First-principles data

| Formula | System | Method | Remark | Result |
|---|---|---|---|---|
| amorphous InGaZnO_x (In/Ga/Zn molar ratio 4/2/3) | O atom (neighbours Ga at 1.90 Å (which has 4 O), Zn at 2.06 Å (4 O), In at 2.10 Å (4 O), In at 2.29 Å (5 O); 2.2 Å from the defect) at an O vacancy (charge +2; the missing O was bonded to 2 In, 1 Ga and 1 Zn; nearest metals In at 2.1 Å, Zn at 2.3 Å, Ga at 2.5 Å, In at 2.7 Å and In at 3.4 Å), smeared by 1 eV, energy axis anchored to the peak position measured for ZnO | LAK with a full core hole on r²SCAN geometries | not checked against measurements; a learned potential made the glass | O K-edge XAS peak cross-section (1st of 4 peaks) 0.89 Mb; O K-edge absorption cross section at the 2nd of 4 peaks 0.87 Mb; peak absorption cross section σ_peak at the oxygen K edge (3rd peak out of 4) 0.66 Mb; O K-edge absorption cross section at the 4th of 4 peaks 0.47 Mb |
| Ru(CO)4* → Ru(CO)3* + CO* step on Al-terminated RuAl(100) already holding 1.9 CH3CH(CH2)CH3* per nm² | in-plane cell area 1.07 nm² | rev-vdW-DF2 | this method missed its lab check on clean surfaces' barriers; the top lies below the separated reactants or products | apparent activation energy relative to the gas-phase reactant -3.01 eV; transition-state destabilization relative to the clean surface, both energies referenced to the gas (positive = less stable) 0.04 eV |